Computed values

r2SCAN ΔSCF run on tetragonal SrTiO3 (I4/mcm), Al on Ti's site next to interstitial H, charge 0, atom: O with 1 H at 0.97 Å, 1 Al at 1.95 Å, 1 Ti at 2.23 Å and 4 Sr at 2.65 to 3.00 Å, 1.0 Å from the defect (remark: such values missed their lab check) finished: O 1s binding energy shift with respect to the corresponding site in the pristine bulk = 2.23 eV, O 1s XPS chemical shift vs. the mean of all oxygen sites in the defect-free crystal = 2.24 eV, initial-state contribution to the O 1s core-level shift relative to the same site in the perfect crystal = 1.08 eV, screening contribution to the O 1s binding-energy shift with respect to the corresponding site in the pristine crystal = 1.15 eV
PBEsol on HSE06 geometries run on wurtzite AlN (P63mc), Zr on Al's site next to interstitial H, charge -1, spin 1/2, about Cs symmetry, nucleus: Al with 4 N at 1.83 to 1.91 Å, 5.31 Å from the atom with the most spin (remark: the isotropic part lacks core polarization) finished: isotropic ²⁷Al HFCC = 28.7 MHz, ²⁷Al dipolar hyperfine coupling b (A∥ = a_iso + 2b) = 0.94 MHz
HSE06 run on α-quartz GeO2 (P3121), Pd on Ge's site (remark: less sure for a partly filled d or f shell; the host's gap may be too narrow) finished: (-/0) thermodynamic transition level above the valence band edge = 2.93 eV, (-/0) thermodynamic transition level below the conduction band edge = 2.66 eV, (2-/-) thermodynamic transition level above the valence band edge = 4.65 eV, (2-/-) thermodynamic transition level below the conduction band edge = 0.94 eV
BEEF-vdW on rescaled rev-vdW-DF2 geometries run on outward diffusion of hydrogen at the ε-TaN(101̄1) surface with N termination, the most weakly bound atom of an adsorbed layer of 9.5 H atoms/nm² (8 per cell), with the others left on the surface, from its most stable site up to 2.15 Å deep to that on the surface (remark: not checked against measurements; the highest saddle may be that of a move along the surface; the saddle leads to a state with another adatom moved; not the effective barrier, as the route passes a lower minimum that would trap the atom) finished: ETS − EIS without zero-point energy = 1.37 eV
r2SCAN+rVV10 run on hydroxylated monoclinic HfO2(-111), with 2.3 terminal OH and 2.3 bridging OH per nm², band of the C-C stretch of CH3 bonded to C (2 modes per cell) at the reacting site after the step O-H* + AlEt3 → O-AlEt2* + C2H6, 1.3 nm² cell (remark: not checked against measurements; the product may have lower forms) finished: infrared intensity per cell for polarization perpendicular to the surface = 3.9 km/mol
r2SCAN+rVV10 run on layered hexagonal (held flat) Al0.75Sc0.25N with Zn on 4.17% of the cation sites and Hf on 4.17% of the cation sites, stress-free, one quasi-random Al32Sc12Hf2Zn2N48 cell finished: Bader charge of Al (average) = 2.51 e, Bader charge of Hf (average) = 2.35 e, Bader charge of Sc (average) = 1.88 e, Bader charge of Zn (average) = 1.11 e, Bader charge of N (average) = -2.29 e
LAK on r2SCAN geometries run on amorphous In-Ga-Zn oxide (In:Ga:Zn = 2:1:3), O atom (bonded to 2 In, 1 Ga and 1 Zn at 1.85 to 2.50 Å), defect-free, quenched sample 4 (remark: such values missed their lab check; a learned potential made the glass; the sign means little, as η is near 1) finished: nuclear quadrupole coupling constant C_Q of ¹⁷O = -3.66 MHz
harmonic transition-state theory on optB88-vdW//rev-vdW-DF2 run on reaction Ir(MeCp)(cod)* → Ir(cyclo[CCH2CH2CHCHCH2CH2CH])(MeCp)* + H* on Ir(111) precovered with 3.7 NH per nm², 1.61 nm² cell, cod: 1,5-cyclooctadiene (remark: the same calculation in rev-vdW-DF2 missed its lab check on clean surfaces' barriers; the layer has a lower arrangement that the search missed; the search may have missed a lower arrangement of the layer; any barrier to entering the layer is left out; may be too fast, as any rise to the separated fragments isn't counted) finished: log10(reaction probability per collision from the gas) at 300 °C, site blocking by the layer ignored = -3.1
PBEsol run on Mn_2/F-TiN(111) (full F layer on the next N sites), lowest form found, unreacted with the surface (remark: the same calculation in r2SCAN+rVV10 missed its lab check; its magnetic state differs between methods; an idealized termination) finished: energy per atom to break the cluster up completely into isolated adatoms on the surface = 0.63 eV, ΔE for detaching one adatom to infinite separation on the surface = 1.26 eV, Eb/n relative to isolated gas-phase atoms (positive = bound) = 0.74 eV
r²SCAN run on Mg-doped GaAlAs₂ (P-4m2, 1.4×10²¹ cm⁻³, 12.5% of Al sites substituted), ordered alloy, periodic array of neutral dopants, at the undoped r2SCAN lattice, no spin-orbit coupling (remark: not checked against measurements) finished: Fermi level penetration into the valence band (rigid bands of the pure host, same hole density) = 0.287 eV, DOS(EF) of the pristine host under equivalent rigid-band hole doping = 7.6e+21 per eV per cm³
r2SCAN ΔSCF on HSE06 geometries run on Al₂O₃ film on the Al₀.₂₅Ga₀.₇₅N(0001) substrate, N atom (bonded to 2 Ga at 1.87 to 1.98 Å and 2 Al at 1.92 to 1.94 Å; 3.3 Å from the defect's centre; 4.1 Å into the Al0.25Ga0.75N from the interface at the Ga face (0001) of Al0.25Ga0.75N) at an N vacancy (charge +3; 4.0 Å into the Al0.25Ga0.75N from the interface at the Ga face (0001) of Al0.25Ga0.75N) in a stack (remark: atoms' shifts narrowly missed their lab check; one small model of the interface; the glass has partly ordered) finished: N 1s XPS peak shift towards higher binding energy from the mean peak position inside defect-free Al₀.₂₅Ga₀.₇₅N = 1.29 eV
r²SCAN run on Mg on Ga's site with added H near the interface of Al2O3 on GaN(0001), 3.5 Å into the GaN from interface 1, the Ga face, (0001), of GaN against Al2O3 (remark: one site in one model; its depth differs with its charge; not checked against measurements) finished: E_bind(H) referenced to H interstitial 5.1 Å deep in GaN, EF at valence-band maximum of GaN, positive for binding = 1.34 eV, E_bind(H) w.r.t. H_i 5.1 Å into GaN, positive if bound, EF = E_midgap of GaN = 1.34 eV, H binding energy, interstitial reference 5.1 Å into the GaN (positive = bound), n-type limit with EF at the GaN CBM = 1.12 eV